Computed values

[optPBE-vdW] SnIn2CaO6 in R3, no. 146, neutral vacancy on the indium sublattice (V_In) (site 1 of 2), 30-atom supercell, referenced to the pure elements (remark: doubtful: it includes the strain energy of another functional's geometry): formation energy = 8.21 eV
[DFT-PBEsol] AlZnAg2Sc4 in R-3m, no. 166, neutral vacancy on the silver sublattice (V_Ag), 32-atom supercell, referenced to the pure elements: formation energy = 1.52 eV
[OFR2] PtYbSb in F-43m, no. 216, neutral ytterbium antisite on the platinum site (Yb_Pt), 24-atom supercell, referenced to the pure elements (remark: doubtful: it includes the strain energy of another functional's geometry): formation energy = 1.86 eV
[r2SCAN+rVV10] Ta3Ba2NaO9 in P-3m1, no. 164, neutral boron interstitial (B_i), 30-atom supercell, referenced to the pure elements (remark: doubtful: it includes the strain energy of another functional's geometry): formation energy = 3.86 eV
[SevenNet-0 (machine-learned potential)] Ag3Pd12V in P4/mmm, no. 123, neutral vanadium antisite on the silver site (site 1 of 2), 32-atom supercell, referenced to the pure elements: formation energy = -1.03 eV
[DFT-PBEsol] Pb3SSe2 in P-1, neutral Pb interstitial, 24-atom cell, from the pure elements: formation energy = 2.73 eV
[DFT-PBEsol] Ga4CoIr3Y2 in P-4m2, no. 115, neutral vacancy on the iridium sublattice (V_Ir) (4-fold site), 30-atom supercell, referenced to the pure elements: formation energy = 1.05 eV
[DFT-PBEsol] In7AsSb6 in R3m, no. 160, neutral vacancy on the antimony sublattice (V_Sb) (site 4 of 6), 42-atom supercell, referenced to the pure elements: formation energy = 2.12 eV
[DFT-HSE06] Pd5CuAl6 in P2/m, neutral H interstitial, 24-atom cell, from the pure elements (remark: doubtful: it includes the strain energy of another functional's geometry): formation energy = 1.01 eV
[rev-vdW-DF2] C2BiO3 in C2/m, no. 12, neutral vacancy on the oxygen sublattice (V_O) (5-fold site), 36-atom supercell, referenced to the pure elements: formation energy = 3.74 eV
[DFT-HSE06] TaHf7C6N2 in Cm, no. 8, neutral tantalum antisite on the hafnium site (Ta_Hf) (site 6 of 7), 48-atom supercell, referenced to the pure elements (remark: doubtful: it includes the strain energy of another functional's geometry): formation energy = 0.67 eV
[DFT-PBEsol] ordered InP0.75Sb0.25 in P1, no. 1, neutral antimony antisite on the phosphorus site (Sb_P) (site 1 of 3), 32-atom supercell, referenced to the pure elements: formation energy = 0.32 eV